According to transition-state theory on rev-vdW-DF2//r2SCAN+rVV10 (no better than guessing on published processes), the initial uptake of bis(ethylcyclopentadienyl)ruthenium after the inhibitor trichloro(propyl)silane (100 Pa; a layer with a one-molecule gap in each cell wherever it stays) on uncovered Cu(111) compared with a SiOCH surrogate, methylated amorphous SiO₂ carrying 2.8 Si-bound CH₃ and 1.4 OH per nm² (under 10 Pa of precursor) (remark: this method missed its lab check on sticking probabilities; first steps on ideal surfaces, not a film's selectivity; one patch of a glass that a learned potential made; the limits are for a further step that takes 1 s or no time; the slab may have a lower form; this approach missed its lab check on selectivity; uptake on Cu(111) may be too high; uptake on SiOCH may be too high) has a lower estimate of log10 of the relative uptake rate, Cu(111) vs. SiOCH, at T = 150 °C of 12.1, a lower estimate of log10 of the relative uptake rate, Cu(111) vs. SiOCH, at T = 250 °C of 11.2, a lower estimate of log10 of the relative uptake rate, Cu(111) vs. SiOCH, at T = 350 °C of 8.9, an upper bound of log_10(r_Cu(111)/r_SiOCH), r = uptake rate, at 150 °C of 17.2, an upper bound of log_10(r_Cu(111)/r_SiOCH), r = uptake rate, at 250 °C of 13.0 and an upper bound of log_10(r_Cu(111)/r_SiOCH), r = uptake rate, at 350 °C of 10.4.

According to transition-state theory on optB88-vdW//r2SCAN+rVV10, diethyl disulfide adsorbed on clean Cu(111) surface (simulation cell cross-section 0.88 nm²) (remark: not checked against measurements; crowded by its periodic images) has an activation energy of non-dissociative desorption at 250 °C (Arrhenius) of 1.10 eV, a 150 °C rate constant for desorption as the intact molecule, as log10(k/s⁻¹) of 3.9, a 250 °C rate constant for desorption as the intact molecule, as log10(k/s⁻¹) of 6.5, a 350 °C rate constant for desorption as the intact molecule, as log10(k/s⁻¹) of 8.2 and a 450 °C rate constant for desorption as the intact molecule, as log10(k/s⁻¹) of 9.4.

At the transition-state theory on optB88-vdW//r2SCAN+rVV10 level, HfCl4 adsorbed on a full inhibitor layer of butylphosphonic acid (bound by BuPO3H2 + OH* → PC4H10O3* + H2O; 3.4 per nm²) on amorphous SiO₂ surface bearing 4.1 OH groups per nm² (simulation cell cross-section 1.45 nm²) (remark: not checked against measurements; one patch of a glass that a learned potential made; the slab has a lower form; with estimated vibrations) shows an activation energy of non-dissociative desorption at 250 °C (Arrhenius) of 1.90 eV, a 150 °C rate constant for desorption as the intact molecule, as log10(k/s⁻¹) of -5.5, a 250 °C rate constant for desorption as the intact molecule, as log10(k/s⁻¹) of -1.2 and a 350 °C rate constant for desorption as the intact molecule, as log10(k/s⁻¹) of 1.8.

At the r2SCAN meta-GGA level, the point defect Hᵢ in V₂AlC (P6₃/mmc) (alternative low-energy configuration, H coordinated to 1 Al and 3 V, 1.53 Å from the closest Al site of the defect-free lattice) shows a minimum H-Al distance of 1.68 Å and a minimum H-V distance of 1.80 Å.